Crystal & Symmetry & System & Functional & Energy in LDA above the mixture of its competing phases [meV per atom] \\
\hline
Na3InThO5 & Cm & compare: mixture & LDA against the same mixture & 64 \\
BaBe(OH)4 & I4cm & compare: mixture & LDA against the same mixture & 34 \\
CsAl2F7 & Cmcm & compare: mixture & LDA against the same mixture & 12 \\
K2GdCuMo2O10 & P-1 & compare: mixture & LDA against the same mixture & 33 \\
K2Be5C3N8 & Pmm2 & compare: mixture & LDA against the same mixture & 19 \\
KPbF3 & R3c & compare: mixture & LDA against the same mixture & 19 \\
SrCu2GeSe4 & Ama2 & compare: mixture & LDA against the same mixture & 10 \\
HfOsAs & P-62m & compare: mixture & LDA against the same mixture & 117 \\
CsLa2I5 & I4/mcm & compare: mixture & LDA against the same mixture & -20 \\
Zr2Ni3Si & P63/mmc & compare: mixture & LDA against the same mixture & 44 \\
LiLu5Ti2O12 & P21/c & compare: mixture & LDA against the same mixture & 31 \\
Pr5Pt3Au & P63/mcm & compare: mixture & LDA against the same mixture & 146 \\
CsSrBr3 & Pnma & compare: mixture & LDA against the same mixture & 31 \\
KFe4Se4 & Amm2 & compare: mixture & LDA against the same mixture & -13 \\
SmBi3 & Pm-3m & compare: mixture & LDA against the same mixture & 37 \\
cuprite (Cu2O) & - & compare: mixture & LDA against the same mixture & 28 \\
LiMgFeH7 & Pmn21 & compare: mixture & LDA against the same mixture & -38 \\
Lu7Cr5O18 & P21/c & compare: mixture & LDA against the same mixture & 41 \\
La2Rh3Ge5 & Ibam & compare: mixture & LDA against the same mixture & -14 \\
CuFe3O6 & R3 & compare: mixture & LDA against the same mixture & -45 \\
K4TeI2 & P4122 & compare: mixture & LDA against the same mixture & 110 \\
Rb2PdC2 & P-3m1 & compare: mixture & LDA against the same mixture & 104 \\
BaCu2Sn2 & C2/m & compare: mixture & LDA against the same mixture & 10 \\
Y2InAs & Cmcm & compare: mixture & LDA against the same mixture & 25 \\
Cs3Zn4Sb5O18 & P321 & compare: mixture & LDA against the same mixture & 44 \\
Ta5WTe2 & P4mm & compare: mixture & LDA against the same mixture & 40 \\
ScRh3B & Pm-3m & compare: mixture & LDA against the same mixture & -14 \\
orthorhombic LiO2 & - & compare: mixture & LDA against the same mixture & -12 \\
YAcPdSe2S & Cmcm & compare: mixture & LDA against the same mixture & -59 \\
Y2Rh3Si & R-3m & compare: mixture & LDA against the same mixture & -27 \\
CeOs3B2 & P6/mmm & compare: mixture & LDA against the same mixture & -8 \\
demicheleite-(Cl) (BiSCl) & - & compare: mixture & LDA against the same mixture & -29 \\